Computed values

[DFT-r2SCAN] ScY4Se5 [I4/m, no. 87]: interband ε2 (3 eV) = 1.2, interband ε2 (5 eV) = 6.4
[DFT-r2SCAN] MoW2Nb [Fm-3m, no. 225]: interband ε2 (0.5 eV) = 42, interband ε2 (0.75 eV) = 34, interband ε2 (1 eV) = 36, interband ε2 (1.25 eV) = 33, interband ε2 (1.5 eV) = 31, interband ε2 (2 eV) = 24
[DFT-r2SCAN] Zn2Sr2GeSi [P-6m2, no. 187]: interband ε2 (0.5 eV) = 5.9, interband ε2 (0.75 eV) = 0.73, interband ε2 (1 eV) = 0.30, interband ε2 (1.25 eV) = 17, interband ε2 (1.5 eV) = 16, interband ε2 (2 eV) = 23
[DFT-r2SCAN] Rh5Ba2Si4 [Fmmm, no. 69]: interband ε2 (3 eV) = 8.7, interband ε2 (5 eV) = 6.3
[DFT-r2SCAN] Sn3Au2PdCa3 [P-62m, no. 189]: interband ε2 (0.5 eV) = 21, interband ε2 (0.75 eV) = 27, interband ε2 (1 eV) = 30, interband ε2 (1.25 eV) = 19, interband ε2 (1.5 eV) = 29, interband ε2 (2 eV) = 19
[DFT-r2SCAN] Ba3Ga3Si2 [Cmcm]: interband ε2 (0.5 eV) = 21, interband ε2 (0.75 eV) = 22, interband ε2 (1 eV) = 22, interband ε2 (1.25 eV) = 16, interband ε2 (1.5 eV) = 15, interband ε2 (2 eV) = 14
[DFT-r2SCAN] CuMgSc2 [P4/mmm, no. 123]: interband ε2 (3 eV) = 6.2, interband ε2 (5 eV) = 7.2
[DFT-r2SCAN] Ni5Se8 [F-43m]: interband ε2 (0.5 eV) = 73, interband ε2 (0.75 eV) = 38, interband ε2 (1 eV) = 36, interband ε2 (1.25 eV) = 31, interband ε2 (1.5 eV) = 21, interband ε2 (2 eV) = 16
[r2SCAN+rVV10] K2N3 [Fdd2]: interband ε2 (3 eV) = 0.16, interband ε2 (5 eV) = 0.36
[DFT-r2SCAN] Ag3Sc5 [P6_3/mcm, no. 193]: interband ε2 (0.5 eV) = 84, interband ε2 (0.75 eV) = 44, interband ε2 (1 eV) = 39, interband ε2 (1.25 eV) = 23, interband ε2 (1.5 eV) = 17, interband ε2 (2 eV) = 14
[DFT-r2SCAN] Al5Mg3 [P6_3/mmc, no. 194]: interband ε2 (3 eV) = 7.9, interband ε2 (5 eV) = 1.8
[DFT-r2SCAN] Mn2Y3N6 [I4/mmm, no. 139]: interband ε2 (0.5 eV) = 11, interband ε2 (0.75 eV) = 6.5, interband ε2 (1 eV) = 5.2, interband ε2 (1.25 eV) = 6.2, interband ε2 (1.5 eV) = 5.8, interband ε2 (2 eV) = 5.6